First-principles data

* Al$_2$CoCuRu$_2$ (space group Cmmm): PBE average DOS within approximately ±0.2 eV of the Fermi level 0.815 states/eV per atom, spin polarization near the Fermi level -21.56 %, max. atomic spin moment m$_s$ 1.183 μB
* CoOS (space group P3m1), two-dimensional crystal, 2-layer stack: PBE+D3(BJ) average DOS within approximately ±0.2 eV of the Fermi level 1.170 states/eV per atom, spin polarization near the Fermi level -6.45 %, max. atomic spin moment m$_s$ 0.110 μB
* GaAlNAs (space group P3m1): PBEsol average DOS within approximately ±0.2 eV of the Fermi level 0.105 states/eV per atom
* (10-10) hcp lutetium surface, 9.1 Å thick: PBE average DOS within approximately ±0.2 eV of the Fermi level 1.717 states/eV per atom